First-principles data

PBEsol gives CaCN2 (R-3m) (at 6 GPa) a calculated band gap of 3.7 eV.
HSE06@PBE gives BeZn2Se3 (No. 119) a calculated band gap of 3.1 eV.
r2SCAN gives TiV2CN2 (P-6m2) (on the lattice of TiW2CN2) a calculated band gap of 0.0 eV.
HSE06@PBE gives wurtzite ZnSe (P63mc) (at 0.5 GPa) a calculated band gap of 2.5 eV. In experiments on ZnSe (wurtzite, P63mc) at ambient pressure, the band gap is 2.8 eV.